DFT results

Pd5Pb3 (C2/c), r2SCAN structure, axes c < b < a
functional: r²SCAN + spin-orbit coupling + Boltzmann transport with a constant mean free path
remark: the same calculation in r2SCAN missed its lab check
effective carrier density derived from the magnitude of the averaged Hall coefficient at 295 K: 3.42 ×10²² cm⁻³
Hall mobility μH at 295 K per nanometer of mean free path: 0.870 cm2/V·s

La3Sn4 (Cmcm), r2SCAN structure, axes a < b < c
functional: PBEsol + Boltzmann transport with a constant mean free path
remark: the same calculation in r2SCAN missed its lab check
effective carrier density derived from the magnitude of the averaged Hall coefficient at 295 K: 0.651 ×10²² cm⁻³
Hall mobility μH at 295 K per nanometer of mean free path: 2.60 cm2/V·s

KHg2 (Imma), r2SCAN structure, axes a < b < c
functional: LAK + Boltzmann transport with a constant mean free path
remark: the same calculation in r2SCAN missed its lab check
effective carrier density derived from the magnitude of the averaged Hall coefficient at 295 K: 1.75 ×10²² cm⁻³
Hall mobility μH at 295 K per nanometer of mean free path: 1.95 cm2/V·s

SrSn4 (#63), DFT-r2SCAN optimised structure, a0 < c0 < b0
functional: LAK + Boltzmann transport with a constant mean free path
remark: the same calculation in r2SCAN missed its lab check
effective carrier density derived from the magnitude of the averaged Hall coefficient at 295 K: 5.10 ×10²² cm⁻³
Hall mobility μH at 295 K per nanometer of mean free path: 0.824 cm2/V·s

face-centered cubic barium, cell and coordinates from the r²SCAN meta-GGA
functional: HSE06 + Boltzmann transport with a constant mean free path
remark: the same calculation in r2SCAN missed its lab check; this method found a gap on its coarse mesh, which may be false; the lattice has imaginary phonons at 295 K in one or more functionals
effective carrier density derived from the magnitude of the averaged Hall coefficient at 295 K: 0.152 ×10²² cm⁻³
Hall mobility μH at 295 K per nanometer of mean free path: 4.52 cm2/V·s

NaCl-type lutetium monotelluride, cell and coordinates from the r²SCAN meta-GGA
functional: r²SCAN + Boltzmann transport with a constant mean free path
remark: this method missed its lab check; without dispersion, so weakly bound layers or chains may lie too far apart; the lattice has imaginary phonons at 295 K in one or more functionals
effective carrier density derived from the magnitude of the averaged Hall coefficient at 295 K: 2.32 ×10²² cm⁻³
Hall mobility μH at 295 K per nanometer of mean free path: 2.34 cm2/V·s

YPd2Ge (#62), r2SCAN-optimized geometry, lattice parameters a > b > c
functional: PBEsol + Boltzmann transport with a constant mean free path
remark: the same calculation in r2SCAN missed its lab check; so anisotropic that a polycrystal's value can lie far from the mean
effective carrier density derived from the magnitude of the averaged Hall coefficient at 295 K: 1.76 ×10²² cm⁻³
Hall mobility μH at 295 K per nanometer of mean free path: 1.13 cm2/V·s

MoSn2 (#180), cell and coordinates from the r²SCAN meta-GGA
functional: HSE06 + Boltzmann transport with a constant mean free path
remark: the same calculation in r2SCAN missed its lab check; so anisotropic that a polycrystal's value can lie far from the mean
effective carrier density derived from the magnitude of the averaged Hall coefficient at 295 K: 1.19 ×10²² cm⁻³
Hall mobility μH at 295 K per nanometer of mean free path: 1.61 cm2/V·s

RhGe4 (P3121), r2SCAN structure
functional: r²SCAN + Boltzmann transport with a constant mean free path
remark: this method missed its lab check; so anisotropic that a polycrystal's value can lie far from the mean
effective carrier density derived from the magnitude of the averaged Hall coefficient at 295 K: 0.506 ×10²² cm⁻³
Hall mobility μH at 295 K per nanometer of mean free path: 3.72 cm2/V·s

Chevrel-phase AgMo6Se8, cell and coordinates from the r²SCAN meta-GGA
functional: HSE06 + Boltzmann transport with a constant mean free path
remark: the same calculation in r2SCAN missed its lab check
effective carrier density derived from the magnitude of the averaged Hall coefficient at 295 K: 1.50 ×10²² cm⁻³
Hall mobility μH at 295 K per nanometer of mean free path: 1.00 cm2/V·s

hcp sodium, cell and coordinates from the r²SCAN meta-GGA
functional: r²SCAN + Boltzmann transport with a constant mean free path
remark: this method missed its lab check
effective carrier density derived from the magnitude of the averaged Hall coefficient at 295 K: 2.65 ×10²² cm⁻³
Hall mobility μH at 295 K per nanometer of mean free path: 1.65 cm2/V·s

Ta3B4 (#71), r2SCAN-optimized geometry with lattice parameters a < b < c
functional: LAK + Boltzmann transport with a constant mean free path
remark: the same calculation in r2SCAN missed its lab check
effective carrier density derived from the magnitude of the averaged Hall coefficient at 295 K: 4.37 ×10²² cm⁻³
Hall mobility μH at 295 K per nanometer of mean free path: 1.33 cm2/V·s

zirconium tritelluride (#11), geometry optimized at the r²SCAN level, axis convention b < a < c
functional: r²SCAN + Boltzmann transport with a constant mean free path
remark: this method missed its lab check; without dispersion, so weakly bound layers or chains may lie too far apart; so anisotropic that a polycrystal's value can lie far from the mean; numerically unsure, as it hardly conducts in one direction
effective carrier density derived from the magnitude of the averaged Hall coefficient at 295 K: 0.270 ×10²² cm⁻³

L12 ScPt3 (Pm-3m), r2SCAN structure
functional: r²SCAN + Boltzmann transport with a constant mean free path
remark: this method missed its lab check
effective carrier density derived from the magnitude of the averaged Hall coefficient at 295 K: 2.15 ×10²² cm⁻³
Hall mobility μH at 295 K per nanometer of mean free path: 2.86 cm2/V·s

La3Cu4P4O2 (#139), cell and coordinates from the r²SCAN meta-GGA
functional: r²SCAN + Boltzmann transport with a constant mean free path
remark: this method missed its lab check; may not be converged; so anisotropic that a polycrystal's value can lie far from the mean
effective carrier density derived from the magnitude of the averaged Hall coefficient at 295 K: 0.585 ×10²² cm⁻³
Hall mobility μH at 295 K per nanometer of mean free path: 3.20 cm2/V·s

vulcanite copper monotelluride, r2SCAN-optimized geometry with lattice parameters a < b < c
functional: r²SCAN + Boltzmann transport with a constant mean free path
remark: this method missed its lab check; without dispersion, so weakly bound layers or chains may lie too far apart; the lattice has imaginary phonons at 295 K in one or more functionals; so anisotropic that a polycrystal's value can lie far from the mean; numerically unsure, as it hardly conducts in one direction
effective carrier density derived from the magnitude of the averaged Hall coefficient at 295 K: 5.99 ×10²² cm⁻³

NbBe3 (#166), cell and coordinates from the r²SCAN meta-GGA
functional: PBEsol + Boltzmann transport with a constant mean free path
remark: the same calculation in r2SCAN missed its lab check
effective carrier density derived from the magnitude of the averaged Hall coefficient at 295 K: 1.36 ×10²² cm⁻³
Hall mobility μH at 295 K per nanometer of mean free path: 2.40 cm2/V·s

Pd5CdSe (#123), cell and coordinates from the r²SCAN meta-GGA
functional: r²SCAN + Boltzmann transport with a constant mean free path
remark: this method missed its lab check; the bands' parts of the mean Hall coefficient nearly cancel, so unequal scattering could change even its sign
effective carrier density derived from the magnitude of the averaged Hall coefficient at 295 K: 5.96 ×10²² cm⁻³
Hall mobility μH at 295 K per nanometer of mean free path: 0.430 cm2/V·s

Y3NiAl3Ge2 (P-62m), r2SCAN structure
functional: r²SCAN + spin-orbit coupling + Boltzmann transport with a constant mean free path
remark: the same calculation in r2SCAN missed its lab check
effective carrier density derived from the magnitude of the averaged Hall coefficient at 295 K: 9.87 ×10²² cm⁻³
Hall mobility μH at 295 K per nanometer of mean free path: 0.286 cm2/V·s

CsCl-type OsAl, cell and coordinates from the r²SCAN meta-GGA
functional: LAK + Boltzmann transport with a constant mean free path
remark: the same calculation in r2SCAN missed its lab check
effective carrier density derived from the magnitude of the averaged Hall coefficient at 295 K: 4.66 ×10²² cm⁻³
Hall mobility μH at 295 K per nanometer of mean free path: 2.37 cm2/V·s

zirconium disilicide (#63), r²SCAN geometry, c < a < b setting
functional: r²SCAN + spin-orbit coupling + Boltzmann transport with a constant mean free path
remark: the same calculation in r2SCAN missed its lab check; so anisotropic that a polycrystal's value can lie far from the mean
effective carrier density derived from the magnitude of the averaged Hall coefficient at 295 K: 0.427 ×10²² cm⁻³
Hall mobility μH at 295 K per nanometer of mean free path: 6.05 cm2/V·s

RhSn4 (#142), cell and coordinates from the r²SCAN meta-GGA
functional: LAK + Boltzmann transport with a constant mean free path
remark: the same calculation in r2SCAN missed its lab check
effective carrier density derived from the magnitude of the averaged Hall coefficient at 295 K: 6.04 ×10²² cm⁻³
Hall mobility μH at 295 K per nanometer of mean free path: 0.444 cm2/V·s

La2Ru3Ge5 (#72), r²SCAN geometry, c < a < b setting
functional: PBEsol + Boltzmann transport with a constant mean free path
remark: the same calculation in r2SCAN missed its lab check; so anisotropic that a polycrystal's value can lie far from the mean
effective carrier density derived from the magnitude of the averaged Hall coefficient at 295 K: 0.334 ×10²² cm⁻³
Hall mobility μH at 295 K per nanometer of mean free path: 2.58 cm2/V·s

B2 TiRu, cell and coordinates from the r²SCAN meta-GGA
functional: LAK + Boltzmann transport with a constant mean free path
remark: the same calculation in r2SCAN missed its lab check
effective carrier density derived from the magnitude of the averaged Hall coefficient at 295 K: 2.54 ×10²² cm⁻³
Hall mobility μH at 295 K per nanometer of mean free path: 1.38 cm2/V·s